Formula & System & Functional & Remark & Result \\
\hline
single H atom bound to the Si-terminated tetragonal MoSi$_2$(112) slab already carrying 9.7 F adatoms per nm² & 1.24 nm² surface supercell & RPBE//rev-vdW-DF2 & the same calculation in rev-vdW-DF2 missed its lab check on clean surfaces; the surface itself rearranges; may include a further rebuilding of the surface & ΔE$_f$ (vs. H$_2$(g)) -0.15 eV; adsorption energy relative to that on the clean surface (positive = destabilized) 0.32 eV \\
CCHCHCCHCHCHCO adsorbed on Rh(211) & - & RPBE//rev-vdW-DF2 & the same calculation in rev-vdW-DF2 missed its lab check & energy of formation from CH$_4$(g), H$_2$O(g) and H$_2$(g) 10.97 eV \\
CH3NC adsorbed on Al-terminated RuAl(100) & - & RPBE//rev-vdW-DF2 & the same calculation in rev-vdW-DF2 missed its lab check & energy of formation from CH$_4$(g), NH$_3$(g) and H$_2$(g) 3.59 eV \\
F_O defect in a-In-Ga-Zn-O with a cation ratio of In:Ga:Zn = 3:1:1 & fourfold oxygen site, In–O bonds of 2.12, 2.24, 2.34 and 2.37 Å before substitution, ε$_F$ at the CBM, ½F$_2$ and ½O$_2$ as references & HSE & a learned potential made the glass; not checked against measurements; one site in one model; a lower form of another sort isn't counted & defect formation energy E^f[X^q] for q = +1 -1.34 eV \\
star-C4 adsorbed on Al-terminated γ-TiAl(110) & star-C4: three bare carbon atoms around a fourth & r²SCAN+rVV10//rev-vdW-DF2 & the same calculation in rev-vdW-DF2 missed its lab check; the slab's lower magnetic state isn't used & formation energy relative to CH$_4$(g) and H$_2$(g) 5.94 eV \\
Mo(111) with adsorbed CHC(C)O & - & rev-vdW-DF2 & this method missed its lab check & energy of formation from CH$_4$(g), H$_2$O(g) and H$_2$(g) 2.23 eV \\
atomic H adsorbed on Al/Ni-terminated NiAl(110) precovered with 8.5 CO per nm² & 0.94 nm² cell & r²SCAN+rVV10//rev-vdW-DF2 & the same calculation in rev-vdW-DF2 missed its lab check on clean surfaces & ΔE$_f$ (vs. H$_2$(g)) 0.13 eV; adsorption energy relative to that on the clean surface (positive = destabilized) 0.58 eV \\
nitrogen vacancy (V_N) in the vicinity of the Si$_2$N$_2$O/Si(001) interface & 2.6 Å into the amorphous Si$_2$N$_2$O from interface 2, site bonded to 3 Si, E$_F$ at the VBM of Si, vs. N$_2$ molecules & HISS & one site in one model; the defect moves or rebonds away from this site; not checked against measurements & E^f (q = +1) 2.74 eV \\
intact O$_2$ molecule in the interstitial space of amorphous In–Ga–Zn oxide (In/Ga/Zn = 2/1/3) & next to a void, where at charge 0 it settles as triplet-state O$_2$, both O atoms lacking metal bonds, Fermi level at the bottom of the conduction band, O$_2$ gas as the reference state & HSE06 (relaxed in HSE06) & a learned potential made the glass; not checked against measurements, and a related check on crystals missed; without dispersion; one site in one model & defect formation energy E^f[X^q] for q = 0 0.74 eV; defect formation energy E^f[X^q] for q = -1 0.54 eV; defect formation energy E^f[X^q] for q = -2 -0.07 eV \\
adsorbed Ta(NH$_2$)Br$_5$ on ε-TaN(10$\bar{1}$1) (N termination) & - & rev-vdW-DF2 & this method missed its lab check; some starts fell apart, so it may be short-lived & formation energy referenced to solid Ta and gas-phase HBr, NH$_3$ and H$_2$ -7.89 eV \\
PF$_2$ adsorbed at the (011) face of IrSi with Si termination (axis convention b < a < c) & - & RPBE//rev-vdW-DF2 & the same calculation in rev-vdW-DF2 missed its lab check & energy of formation from HF(g), PH$_3$(g) and H$_2$(g) -1.48 eV \\
AlH$_3$Cl on Al-terminated Al$_3$Ti(110) & - & rev-vdW-DF2 & this method missed its lab check; some starts fell apart, so it may be short-lived & formation energy E$_f$ with respect to solid aluminum and gaseous HCl and H$_2$ -2.13 eV \\
HCOO adsorbed on ethylbenzene-precovered Ru(0001) (1.3 PhEt/nm²) & 1.59 nm² cell, PhEt: ethylbenzene & rev-vdW-DF2 & this method missed its lab check on clean surfaces & energy of formation from H$_2$O(g), CH$_4$(g) and H$_2$(g) 0.59 eV \\
CHCHCHCHCHCC adsorbed on Cu(111) & - & r²SCAN+rVV10//rev-vdW-DF2 & the same calculation in rev-vdW-DF2 missed its lab check & formation energy relative to CH$_4$(g) and H$_2$(g) 10.78 eV \\
substitutional nitrogen impurity (N_O) in low-density (4.75 g cm⁻³) amorphous InGaZnO$_4$ & nearest neighbors of the original O atom: Ga (1.88 Å), Zn (2.01 Å), In (2.26 Å), In (2.45 Å), E$_F$ = E$_C$, vs. ½N$_2$ and ½O$_2$ & HISS & a learned potential made the glass; not checked against measurements, and a related check on crystals missed; one site in one model & defect formation energy E^f[X^q] for q = +1 5.31 eV; defect formation energy E^f[X^q] for q = -1 3.33 eV \\
atomic O adsorbed on Ir(111) precovered with 2.9 CH2CHCH2 per nm² & 1.03 nm² cell & RPBE//rev-vdW-DF2 & the same calculation in rev-vdW-DF2 missed its lab check on clean surfaces & formation energy relative to H$_2$O(g) and H$_2$(g) 0.87 eV; adsorption energy relative to that on the clean surface (positive = destabilized) 0.03 eV \\
Ti(CH$_3$)$_2$ adsorbed on the Si-terminated TiSi(210) surface (b < c < a) & - & rev-vdW-DF2 & this method missed its lab check & formation energy E$_f$ with respect to solid titanium and gaseous CH$_4$ and H$_2$ 0.41 eV \\
H interstitial near the interface between HfO$_2$/SiO$_2$ and Si$_{0.75}$Ge$_{0.25}$(001) strained to Si & 0.6 Å into the amorphous SiO2 from interface 4, the lower (001) face of Si0.75Ge0.25 against SiO2, bonded to 2 Si at charge +1, bonded to 1 Si at charge -1, Fermi level at the VBM of Si0.75Ge0.25, against H2 molecules & r²SCAN & one site in one model; a lower state of another sort isn't counted; not checked against measurements & E^f (q = 0) 1.55 eV \\
interstitial O in amorphous In-Ga-Zn oxide (In:Ga:Zn = 2:1:1) & at a site where it rests at charge 0 as a peroxide ion, with O bonded to Ga at 2.01 Å, In at 2.18 Å, and O bonded to In at 2.20 Å, In at 2.21 Å, In at 2.60 Å, Fermi level at the conduction band minimum, against ½O2 & DD-PBE0 & a learned potential made the glass; not checked against measurements, and a related check on crystals missed; a single hole may be bound too weakly; one site in one model & defect formation energy E^f[X^q] for q = -1 0.20 eV \\
one H substituting for O in amorphous In-Ga-Zn oxide (In:Ga:Zn = 2:1:2) & site average, E$_F$ at the conduction-band edge, referenced to ½O$_2$ and ½H$_2$ & HISS & a learned potential made the glass; not checked against measurements & defect formation energy E^f[X^q] for q = +1 3.52 eV \\
N vacancy near the interface of SiO$_2$ on Si$_3$N$_4$ & a-Si$_3$N$_4$, 0.7 Å from interface 1, 3-Si-bonded site, E$_F$ at a-Si$_3$N$_4$ VBM, chemical potential from the N$_2$ molecule & HSE & one site in one model; not checked against measurements & E^f (q = 0) 4.65 eV; E^f (q = -1) 7.43 eV \\
interstitial H atom near the interface of Al$_{0.25}$Ga$_{0.75}$N strained in-plane to GaN(0001) & 2.5 Å into the GaN from interface 2, the N face, (000-1), of GaN against Al0.25Ga0.75N, bonded to 1 N at charge +1, bonded to 3 Ga at charge -1, Fermi level at the VBM of GaN, against H2 molecules & r²SCAN & one site in one model; not checked against measurements & E^f (q = +1) -0.09 eV; E^f (q = 0) 2.93 eV; E^f (q = -1) 4.41 eV \\
TiNF$_2$ on the mixed nitrogen/titanium-terminated TiN (100) surface & - & r²SCAN+rVV10//rev-vdW-DF2 & the same calculation in rev-vdW-DF2 missed its lab check & formation energy referenced to solid Ti and gas-phase HF, NH$_3$ and H$_2$ -4.87 eV \\
Mo(NH$_2$)(CO) adsorbate on the mixed molybdenum/nitrogen termination of beta-Mo$_2$N(001) & - & r²SCAN+rVV10//rev-vdW-DF2 & the same calculation in rev-vdW-DF2 missed its lab check & reaction energy of formation from solid molybdenum and the gases CH$_4$, H$_2$O, NH$_3$ and H$_2$ 0.98 eV \\
TiCp2 adsorbed on Si-terminated C54-TiSi2(111) & - & optB88-vdW//rev-vdW-DF2 & the same calculation in rev-vdW-DF2 missed its lab check & formation energy E$_f$ with respect to solid titanium and gaseous CH$_4$ and H$_2$ 9.03 eV \\
single W vacancy in amorphous WSi$_2$ & mean across local environments, one per site & PBEsol on r²SCAN geometries & not checked against measurements; a learned potential made the glass; sites were chosen for an easy hop of the host's atom & W vacancy formation energy, bulk tungsten reference 1.48 eV \\
an N vacancy near the interface of Si4O5N2 on Si(001) & 4.1 Å into the amorphous Si4O5N2 from interface 1, at a site bonded to 3 Si, Fermi level at the VBM of Si, against N2 molecules & HSE & one site in one model; the defect moves or rebonds away from this site; not checked against measurements & E^f (q = -1) 5.53 eV \\
self-trapped holes (a peroxide at charge +2) in amorphous In-Ga-Zn oxide (In:Ga:Zn = 4:2:3) & on atoms within a few Å of an O site at the top of the valence band, originally bonded to Zn at 1.91 Å, In at 2.11 Å, In at 2.12 Å, Fermi level at the conduction band minimum, against the perfect film & HISS & a learned potential made the glass; not checked against measurements, and a related check on crystals missed; a single hole may be bound too weakly; one site in one model & defect formation energy E^f[X^q] for q = +1 2.00 eV \\
Ni(111) with adsorbed CH$_3$N(C)CH$_2$CNCH$_2$ & - & RPBE//rev-vdW-DF2 & the same calculation in rev-vdW-DF2 missed its lab check & energy of formation from CH$_4$(g), NH$_3$(g) and H$_2$(g) 8.62 eV \\
TaHI$_4$ on Al-terminated Al$_3$Ta(110) & - & RPBE//rev-vdW-DF2 & the same calculation in rev-vdW-DF2 missed its lab check & formation energy E$_f$ with respect to solid tantalum and gaseous HI and H$_2$ -4.12 eV \\
hydrogen interstitial close to the amorphous HfO$_2$/amorphous In$_2$O$_3$ interface & 6.8 Å from interface 2 in a-In$_2$O$_3$, bonded to 1 O for q = +1 and to 2 In for q = -1, E$_F$ at the VBM of a-In$_2$O$_3$, relative to H$_2$ molecules & HISS & one site in one model; its depth differs with its charge; not checked against measurements & E^f (q = -1) 4.86 eV \\
Cl on O's site in amorphous In-Ga-Zn oxide (In:Ga:Zn = 1:2:1) & at an O site originally bonded to Ga at 1.86 Å, In at 2.06 Å, In at 2.16 Å, Fermi level at the conduction band minimum, against ½Cl2 and ½O2 & r²SCAN & a learned potential made the glass; not checked against measurements; one site in one model; may include the glass's own relaxation & defect formation energy E^f[X^q] for q = +1 1.59 eV \\